Calculated properties

1. N adatoms on Al/Cu-terminated η2-CuAl(001), axes b < c < a, slab area 1.23 × 10⁻¹⁴ cm² per cell: rev-vdW-DF2 (remark: not checked against measurements; the surface itself rearranges; at best metastable in rev-vdW-DF2) mean reaction energy per adsorbate for forming the adlayer from N2(g), at 11.4 nm⁻² -0.58 eV, mean reaction energy per adsorbate for forming the adlayer from N2(g), at 12.2 nm⁻² -0.44 eV